## CuLiS3Sn (P21/m, No. 11)
DFT-r2SCAN results
ΔEf: -0.7 eV per atom

## GaLaNPt (P4/nmm, No. 129)
DFT-r2SCAN results
ΔEf: -1.1 eV per atom

## Ca3Na2O6Pb (C2/m, No. 12)
DFT-r2SCAN results
ΔEf: -2.3 eV per atom

## CoTa (P63/mmc, No. 194)
DFT-r2SCAN results
ΔEf: -0.1 eV per atom

## AlAuScZn (F-43m, No. 216)
DFT-r2SCAN results
ΔEf: -0.6 eV per atom

## AgY4 (I4/mmm, No. 139)
DFT-r2SCAN results
ΔEf: -0.1 eV per atom

## Cu2SiO3 (Cmc21)
DFT-r2SCAN results
ΔEf: -1.6 eV per atom

## C5Ta6 (C2/m, No. 12)
DFT-r2SCAN results
ΔEf: -0.7 eV per atom

## Ge4Ir2ScY (Immm, No. 71)
DFT-r2SCAN results
ΔEf: -0.8 eV per atom

## C6H6Cl2HgN2O (P-1, No. 2)
r²SCAN+rVV10 results
ΔEf: -0.2 eV per atom

## Sr2ZnFeO6 (Fm-3m)
r²SCAN+U results
ΔEf: -2.0 eV per atom

## La2Ag5Cl12 (P-1)
r²SCAN+rVV10 results
ΔEf: -1.5 eV per atom

## Al3Au4Ba2Mg (P-4m2, No. 115)
DFT-r2SCAN results
ΔEf: -0.6 eV per atom

## Na2WTe4O12 (C2/c)
DFT-r2SCAN results
ΔEf: -1.5 eV per atom

## LaYCo2Si4 (Pm)
DFT-r2SCAN results
ΔEf: -0.7 eV per atom

## InIr5Ta4 (Pmmm, No. 47)
DFT-r2SCAN results
ΔEf: -0.6 eV per atom